Computed values

Q: What does SCAN give for GaAl$_3$S$_4$F$_4$ (space group P3m1) (remark: doubtful: it includes the strain energy of another functional's geometry)?
A: The ΔH$_{mix}$ relative to GaSF (P3m1) and AlSF (P3m1) is 0.871 meV per atom.

Task: estimate the PBEsol+D3(BJ) result for Ga$_3$AlS$_4$F$_4$ (space group P3m1) (remark: doubtful: it includes the strain energy of another functional's geometry).
Answer: ΔH$_{mix}$ relative to GaSF (P3m1) and AlSF (P3m1) 0.441 meV per atom